DFT results

* GeInTe3 in P2_1/m, (010) surface plane, 4.2 Å thick: DFT-PBEsol work function 5.28 eV
* Mo2Nb2Si10Ta in Fmmm, (010) surface plane, 8.0 Å thick: optB88-vdW work function 4.45 eV
* Ag6Ga5Zn in C2/m, (010) surface plane, 13.1 Å thick: DFT-HSE06 work function 4.23 eV
* LaTe2S, sheet: HISS (remark: doubtful) work function 5.01 eV
* CuIn3 in P2_1/m, (110) surface plane, 3.5 Å thick: DFT-HSE06 work function 4.01 eV
* MnNi5 in Cmmm, (010) surface plane, 15.7 Å thick: DFT (LDA) work function 4.86 eV
* ordered HfAs0.5P0.5 in R3m, (11-20) surface plane, 10.9 Å thick: DFT-HSE06 work function 3.90 eV
* Ni3RhSi2 in Pmc2_1, (010) surface plane, 6.9 Å thick: DFT-PBEsol work function 4.76 eV
* LaCoPdP2 in P4/nmm, (110) surface, 4.1 Å film: DFT-r2SCAN work function 3.35 eV
* In2MgSc3 in P4/mmm, (110) surface plane, 7.5 Å thick: DFT-PBEsol work function 3.99 eV
* Bi4SY5 in I4/m, (110) surface plane, 13.6 Å thick: HSEsol work function 3.81 eV
* Ti3AuAl2 in Cmmm, (100) surface, 7.8 Å film: DFT-HSE06 work function 4.05 eV
* AsNpS in P4/nmm, (100) surface plane, 9.5 Å thick: DFT (LDA) work function 4.00 eV
* Al3NbRu6Ti2 in P-3m1, (10-10) surface plane, 3.7 Å thick: rev-vdW-DF2 work function 4.44 eV
* Ni3Se4Te2 in C2/m, (110) surface plane, 7.2 Å thick: r2SCAN+rVV10 work function 5.37 eV
* In3Ni7 in C2/m, (100) surface plane, 13.0 Å thick: DFT-HSE06 work function 4.24 eV